Calculated properties

When Hf2SiN (Immm) is calculated with HSE06, the density of states within about 0.2 eV of the Fermi level is 0.344 states/eV per atom and the mean Fermi velocity is 5.688 10⁵ m/s. When GeSn6C (P3m1) (+2.4% biaxial strain in the (0001) plane) is calculated with HSE06, the density of states within about 0.2 eV of the Fermi level is 0.198 states/eV per atom, the energy relative to the unstrained cell is 10.01 meV/atom and the mean in-plane stress, positive in tension is 2.308 GPa. We ran HSE06 on rutile IrO2 (+2% [110] uniaxial strain, lateral dimensions fixed) and found that its density of states within about 0.2 eV of the Fermi level is 0.393 states/eV per atom. We ran SOGGA11 on Zr5Cd (Cmmm, #65) (remark: doubtful: the average over energy may be far from the value at the Fermi level itself, and can even change the other way) and found that its density of states within about 0.2 eV of the Fermi level is 1.225 states/eV per atom. We ran PBEsol+SOC on ordered ScP0.25Sb0.75 (Cmmm, #65) and found that its density of states within about 0.2 eV of the Fermi level is 0.200 states/eV per atom. We ran TASK on ordered CdS0.5Te0.5 (R-3m, #166) (2 GPa) and found that its density of states within about 0.2 eV of the Fermi level is 0.148 states/eV per atom. We ran PBEsol on AlB3N3As (Cm, #8) (same cell size and shape as AlB3N3P) and found that its density of states within about 0.2 eV of the Fermi level is 0.159 states/eV per atom. We ran HISS+SOC on YInSc2Te2 (P4mm, #99) (under biaxial strain of -0.8% in the (001) plane) and found that its density of states within about 0.2 eV of the Fermi level is 0.631 states/eV per atom, its energy relative to the unstrained cell is 0.965 meV/atom and its mean in-plane stress, positive in tension is -0.703 GPa. When Y2ZrP3 (I4/mmm, #139) (under biaxial strain of +1% in the (001) plane) is calculated with HSE06, the density of states within about 0.2 eV of the Fermi level is 0.232 states/eV per atom, the energy relative to the unstrained cell is 3.453 meV/atom and the mean in-plane stress, positive in tension is 2.626 GPa. We ran r2SCAN on Ti2MoNbRu4 (P4/mmm) and found that its density of states within about 0.2 eV of the Fermi level is 1.064 states/eV per atom. We ran TM on BaMgPt2In (I-4m2, #119) (same cell size and shape as BaMgPt2Al) and found that its density of states within about 0.2 eV of the Fermi level is 0.464 states/eV per atom. When Zr5Co (P4/mmm) (+4.5% shear strain between [100] and [001]) is calculated with rMS-RPBEl, the density of states within about 0.2 eV of the Fermi level is 1.120 states/eV per atom.